compound, space group, case, method, m_loc of the uppermost Fe sites [Bohr magnetons]
AgFe₂Mo₃O₁₂(010) slab, "P1̄, triclinic", "O-terminated, with O and AgO beneath", r2SCAN+U, 3.42